DFT results

2×1 reconstruction of the clean Si(001) surface, reaction H2O(g) → OH* + H* (dissociative adsorption; OH goes to the Si atom and H to the Ge atom) at the two atoms of one dimer (bare Si and bare Ge), 2.36 nm² cell by transition-state theory on r2SCAN+rVV10 (remark: this method missed its lab check on barriers) => log10 of the number of barrier crossings per second per free site from the gas at 1 Torr, 600 °C 4.8, log10 of the number of barrier crossings per second per free site from the gas at 1 Torr, 800 °C 4.4, log10 of the number of barrier crossings per second per free site from the gas at 1 Torr, 1000 °C 4.1, log10 k (s⁻¹) for barrier crossing from the adsorbed state, 400 °C 9.6, log10 k (s⁻¹) for barrier crossing from the adsorbed state, 600 °C 10.3, log10 k (s⁻¹) for barrier crossing from the adsorbed state, 800 °C 10.7
interstitial F at the RuAl(110)/Si-terminated 3C-SiC(111) interface, one solute atom per 1.64 nm², matched at 13:20 surface cells, rotated by 16.1°, SiC strained by 0.8% and -1.3% by PBEsol (remark: not checked against measurements; an idealized interface, with no sites tried inside the SiC) => most negative segregation energy from an interstitial site in bulk RuAl (negative if segregation is favoured) -2.94 eV
an isolated pair of neutral Mg and Sn atoms, lowest electronic state found, classical scattering by the repulsive part of the potential, by centre-of-mass energy by scalar-relativistic ωB97M-V (remark: not checked against measurements) => momentum-transfer cross section at 100 eV 3.77 Å², momentum-transfer cross section at 300 eV 2.27 Å², momentum-transfer cross section at 1000 eV 1.12 Å², momentum-transfer cross section at 3000 eV 0.530 Å²
a-SiO2 (4.1 OH/nm²), O atom (in Cl4HOSi2; bonded to H and Si; donating an H bond to O) of the adsorbed product of the step O-Si(SiCl3)Cl2* + H2O → O-Si(SiCl3)Cl(OH)* + HCl (earlier: Si2Cl6 binds at O-H and loses Cl as HCl; SiCl3 = trichlorosilyl), coverage 0.69 per nm² by HSE06 ΔSCF on r2SCAN+rVV10 geometries (remark: not checked against measurements; one small patch, and a learned potential made the glass; the surface is metastable, as it has a lower form; the product may have lower forms) => shift in O 1s core ionisation energy relative to oxygen attached to 2 H in H2O gas -1.79 eV
CHCH2OH on Co(0001) by r2SCAN+rVV10//rev-vdW-DF2 (remark: the same calculation in rev-vdW-DF2 missed its lab check) => E_f [CH4(g)/H2O(g)/H2(g) reference] 2.29 eV
wurtzite zinc(II) oxide (No. 186), Ag substitutional on Zn (Ag_Zn), charge 0, spin 1/2, about C3v symmetry, nucleus: Ag with 4 O at 2.08 to 2.21 Å, part of the defect and with the most spin by r2SCAN on HSE06 geometries => spin density integrated over the atom's Voronoi cell 0.381 electrons
aqueous conversion of [VO(C6H7O7)(OH)(H2O)]⁺ (distorted octahedral, singlet, ligand bound by 1 alcohol O and 2 carboxyl O, protonated at carboxyl O ×3) to [VO(C6H6O7)(H2O)2]⁺ (octahedral, singlet, ligand bound by 1 alcohol O and 2 carboxyl O, protonated at carboxyl O ×2), balanced by liquid water; ligand, in any protonation state: citrate by LC-ωPBE-D3(BJ)/SMD//B3LYP-D4 with no outer waters (remark: not checked against measurements) => Gibbs energy change under standard-state conditions at 25 °C 10.9 kJ/mol
bare (110) face of molybdenum, reaction Hf(NMe2)4 → C8H23HfN4* + H* (by C-H scission; Hf(NMe2)4 = tetrakis(dimethylamido)hafnium) at a full inhibitor layer of acetylacetone (enol) (bound by Hacac → C5H7O2* + ½ H2; 3.3 per nm²), 1.54 nm² cell by optB88-vdW//r2SCAN+rVV10 (remark: not checked against measurements) => TS energy relative to separated reactants 1.41 eV, reaction barrier from the adsorbed state 2.35 eV, change in transition-state energy due to the inhibitor (inhibited − uninhibited, most favorable site on each) 4.19 eV